Mg2CdNi3Zn2 (No. 71) / r2SCAN+rVV10 / electronic density of states near the Fermi level (within about 0.2 eV): 0.308 states/eV per atom
Zr2MoPd (No. 225) / GGA-PBEsol / electronic density of states near the Fermi level (within about 0.2 eV): 0.471 states/eV per atom / Voigt–Reuss–Hill shear modulus: 66.10 GPa / Hill Young's modulus E_H: 175.0 GPa / C11: 260.1 GPa / C12: 117.7 GPa / C44: 62.91 GPa
FePtNi (No. 107), +0.8% biaxial strain in the (110) plane / AM05 / electronic density of states near the Fermi level (within about 0.2 eV): 0.820 states/eV per atom / average electron speed at the Fermi level: 3.937 10⁵ m/s / spin polarization near E_F: -50.45 % / largest local spin magnetic moment μ_spin: 2.872 μ_B
ordered Mo0.5W0.5 (No. 38) / GGA-PBEsol (remark: doubtful) / electronic density of states near the Fermi level (within about 0.2 eV): 0.509 states/eV per atom
Mg2HfTaN4 (No. 10) / SCAN / electronic density of states near the Fermi level (within about 0.2 eV): 0.192 states/eV per atom
L12 Cu3Al / r²SCAN / electronic density of states near the Fermi level (within about 0.2 eV): 0.285 states/eV per atom / average electron speed at the Fermi level: 11.01 10⁵ m/s / direction-averaged Drude plasma frequency: 9.082 eV / direction-averaged resistivity scaling figure of merit (ρ_0λ): 6.942 10⁻¹⁶ Ω m²
SrMg2PtGe (No. 107) / HSE / electronic density of states near the Fermi level (within about 0.2 eV): 0.324 states/eV per atom
Sr2AgAuCo2Si4 (No. 21) / r²SCAN / electronic density of states near the Fermi level (within about 0.2 eV): 0.389 states/eV per atom / spin polarization near E_F: -8.83 % / largest local spin magnetic moment μ_spin: 1.602 μ_B
HfZr2VN4 (No. 47) / HSE / electronic density of states near the Fermi level (within about 0.2 eV): 0.179 states/eV per atom / spin polarization near E_F: -15.57 % / largest local spin magnetic moment μ_spin: 2.057 μ_B
HfAg2 (No. 129) / r²SCAN (remark: doubtful) / electronic density of states near the Fermi level (within about 0.2 eV): 0.263 states/eV per atom
TiWB2 (No. 38) / vdW-DF-cx / electronic density of states near the Fermi level (within about 0.2 eV): 0.214 states/eV per atom / average electron speed at the Fermi level: 4.619 10⁵ m/s
ScTiAg (No. 129) / HISS / electronic density of states near the Fermi level (within about 0.2 eV): 0.548 states/eV per atom
Rh2In3 (P-3m1), -2.4% uniaxial strain along [0001], other dimensions held / HISS / electronic density of states near the Fermi level (within about 0.2 eV): 0.494 states/eV per atom / elastic strain energy: 8.910 meV/atom / uniaxial stress σ (positive in tension): -6.462 GPa
TiVZn4 (No. 123) / GGA-PBEsol / electronic density of states near the Fermi level (within about 0.2 eV): 0.616 states/eV per atom / Voigt–Reuss–Hill shear modulus: 61.16 GPa / Hill Young's modulus E_H: 158.0 GPa / C11: 190.1 GPa / C12: 81.99 GPa / C13: 108.7 GPa
Ba2Zn2SiAl (No. 187) / mBEEF / electronic density of states near the Fermi level (within about 0.2 eV): 0.470 states/eV per atom
LaCuAl5 (P4/mmm) / GGA-PBEsol / electronic density of states near the Fermi level (within about 0.2 eV): 0.380 states/eV per atom / Voigt–Reuss–Hill shear modulus: 45.19 GPa / Hill Young's modulus E_H: 113.5 GPa / C11: 154.2 GPa / C12: 32.96 GPa / C13: 39.94 GPa
La3N2S (No. 164) / HSE / electronic density of states near the Fermi level (within about 0.2 eV): 0.202 states/eV per atom
MoVS2Se2 (No. 156) / DFT-LDA / electronic density of states near the Fermi level (within about 0.2 eV): 0.430 states/eV per atom / spin polarization near E_F: -22.02 % / largest local spin magnetic moment μ_spin: 0.584 μ_B
AlB2-type TiB2 (No. 191), -2.25% uniaxial strain along [11-20] / HSE / electronic density of states near the Fermi level (within about 0.2 eV): 0.099 states/eV per atom / elastic strain energy: 9.282 meV/atom / uniaxial stress σ (positive in tension): -16.00 GPa
Cu2Te2S (C2/m), on the lattice of Ag2Te2S / r2SCAN+SOC (remark: doubtful: a control may not isolate what it is meant to, or may not be quite as described) / electronic density of states near the Fermi level (within about 0.2 eV): 0.577 states/eV per atom
Mn2CoGe (No. 216) / HSE (remark: doubtful: the run may have ended in a false, metastable or unconverged electronic or spin state) / electronic density of states near the Fermi level (within about 0.2 eV): 0.164 states/eV per atom / spin polarization near E_F: 65.78 % / largest local spin magnetic moment μ_spin: 3.984 μ_B
SrLaRh2N2 (No. 115) / DFT-LDA / electronic density of states near the Fermi level (within about 0.2 eV): 0.354 states/eV per atom
Hf2Ti2CN3 (Pmmm) / GGA-PBEsol / electronic density of states near the Fermi level (within about 0.2 eV): 0.339 states/eV per atom / Voigt–Reuss–Hill shear modulus: 190.5 GPa / Hill Young's modulus E_H: 466.1 GPa / ν (Hill average): 0.224 / v_L (polycrystal): 7.344 km s⁻¹ / polycrystalline shear wave velocity: 4.383 km s⁻¹
LiCaRuGa3 (R3m), +1.5% biaxial strain in the (0001) plane / r2SCAN+SOC / electronic density of states near the Fermi level (within about 0.2 eV): 0.597 states/eV per atom / elastic strain energy: 3.488 meV/atom / average in-plane normal stress (+ tensile, − compressive): 2.058 GPa